Compound, Space group, Theory, ΔEf [eV/atom]
C3H9ClSi, P21/m, PET-MAD-S 1.6+D3(BJ) (machine-learned potential), -0.36